With PBEsol, we obtain for a neutral vacancy on the Sr sublattice (v_Sr) in Sr₂GaVO₆ (space group Fm3̄m) (40 atoms per supercell) a mean outward shift of the defect site's first shell of neighbours of 0.042 Å and a largest shift of a host atom of 0.108 Å.
Calculations on a neutral vacancy on the W sublattice (V_W) in beta-tungsten disilicide (27 atoms per supercell) with PBE yield a mean outward shift of the defect site's first shell of neighbours of -0.060 Å and a largest shift of a host atom of 0.125 Å.
With PBEsol, we obtain for a neutral Zn-on-Ge antisite defect (Zn_Ge) (site 2 of 2) in MgZnGe₂O₆ (space group R3) (40 atoms per supercell) a mean outward shift of the defect site's first shell of neighbours of 0.090 Å and a largest shift of a host atom of 0.138 Å.
Calculations on a neutral vacancy on the Ti sublattice (V_Ti) in ZrTiN (space group Pmn2₁) (24 atoms per supercell) with r²SCAN yield a mean outward shift of the defect site's first shell of neighbours of 0.081 Å and a largest shift of a host atom of 0.155 Å.
With r²SCAN, we obtain for a neutral Ge vacancy (site 2 of 3) in GeC (space group Imm2) (30-atom cell) a mean outward shift of the defect site's first shell of neighbours of 0.258 Å and a largest shift of a host atom of 0.262 Å.
Calculations on a neutral vacancy on the Si sublattice (V_Si) in W₂CSi (space group P6₃/mmc) (32 atoms per supercell) with PBE yield a mean outward shift of the defect site's first shell of neighbours of 0.021 Å and a largest shift of a host atom of 0.104 Å.
Calculations on a neutral Hg vacancy in Pt2HgSe3 (space group P-3m1) (36-atom cell) with LDA yield a mean outward shift of the defect site's first shell of neighbours of 0.025 Å and a largest shift of a host atom of 0.047 Å.
With PBEsol, we obtain for a neutral Ca vacancy in Ba2CaWO6 (space group I4/m) (40-atom cell) a mean outward shift of the defect site's first shell of neighbours of 0.045 Å and a largest shift of a host atom of 0.172 Å.
Calculations on a neutral vacancy on the Zn sublattice (V_Zn) in ilmenite-type zinc metagermanate (40 atoms per supercell) with PBEsol yield a mean outward shift of the defect site's first shell of neighbours of 0.062 Å and a largest shift of a host atom of 0.180 Å.
Calculations on a neutral Al-on-In antisite (site 2 of 3) in In3AlO6 (space group R3) (40-atom cell) with PBE yield a mean outward shift of the defect site's first shell of neighbours of -0.171 Å and a largest shift of a host atom of 0.235 Å.
With PBE+D3(BJ), we obtain for a neutral Ti vacancy in β-TiCl3 (space group P63/mcm) (24-atom cell) a mean outward shift of the defect site's first shell of neighbours of 0.046 Å and a largest shift of a host atom of 0.361 Å.
With r²SCAN, we obtain for a neutral As vacancy (site 2 of 5) in Ga4Al2As5N (space group Pm) (24-atom cell) a mean outward shift of the defect site's first shell of neighbours of -0.160 Å and a largest shift of a host atom of 0.542 Å.